Calculations on BeSb2 (P-3m1) with anisotropic Eliashberg theory in PBEsol yield an anisotropic Eliashberg Tc of 0.0 K. With anisotropic Eliashberg theory in PBEsol, we obtain for NaPdH2 (P4/mmm) an anisotropic Eliashberg Tc of 0.1 K. Calculations on LuZrGe (P4/nmm) with anisotropic Eliashberg theory in PBEsol yield an anisotropic Eliashberg Tc of 0.7 K. With anisotropic Eliashberg theory in PBEsol, we obtain for NbBi4 (P4/mcc) an anisotropic Eliashberg Tc of 0.9 K.